Calculated properties

When the band of the O-H stretch of hydrogen-bonded OH bonded to Hf and Si (one mode per cell) at the reacting site after the step O-HfCl3* + H2 → O-HfHCl2* + HCl (earlier: HfCl4 binds at O-H and loses Cl as HCl) on α-cristobalite SiO2(101) surface with 4.9 single silanol groups per nm² (simulation cell of 1.6 nm²) is calculated with r2SCAN+rVV10 (remark: such values missed their lab check in r2SCAN+rVV10; the product may have lower forms), the harmonic frequency is 3552 cm^-1 and the ω_harm (D in place of H) is 2587 cm^-1.